Computed values

At the RS-DDH level, rhombohedral LiAuBr₂ (R3̄m, rhombohedral) shows a theoretical band-gap energy of 4.38 eV. At the GW (G₀W₀@HSE06) level, monoclinic Cu₂Al₂S₃Te (C2, monoclinic) shows a theoretical band-gap energy of 2.40 eV.